Computed values

pristine Ir(111), band of the Ir-Si stretch of Si bonded to three C and Ir (mixed with the skeletal bend at Si bonded to three C and Ir; one mode per cell) at the reacting site after the step SiHMe3 → SiMe3* + H*, 1.0 nm² supercell | rev-vdW-DF2 (remark: the product may have lower forms) | mean internuclear distance r of the bonds taking part in the stretch 2.441 Å
bare Si(111)-(2×2) surface with adatoms, reaction P(SiH3)3(g) → P(SiH3)2* + SiH3* (dissociative adsorption; P(SiH3)2 goes to the Si adatom and SiH3 to the Si rest atom) at an adatom and the nearest rest atom (bare Si and bare Si), surface cell area 1.54 nm² | r2SCAN+rVV10 (remark: not checked against measurements; the surface has already gained unpaired spins) | adsorption energy of the reactant before it reacts (negative values mean binding) -1.04 eV